Crystal, Space group, System, Method, Result
Sr2Au3Zn4Al, C222, "Hg substituting for Au (5-fold site), 1 in 9", GGA-PBEsol, a 5.989 angstrom; lattice parameter b 6.037 angstrom; cell parameter along the c axis 11.35 angstrom; avg. dopant–NN distance (5 neighbors) 2.702 angstrom; volumetric strain based on volume per atom 0.802 %
Zr-Ru-Rh compound Zr4RuRh, "P4/mmm, tetragonal", -, PET-OMAD-S (machine-learned potential), arithmetic mean of the Voigt and Reuss shear moduli 57.43 GPa; Hill Young's modulus E_H 150.4 GPa; second-order elastic constant C11 225.6 GPa; second-order elastic constant C12 103.2 GPa; second-order elastic constant C13 88.01 GPa; second-order elastic constant C33 185.1 GPa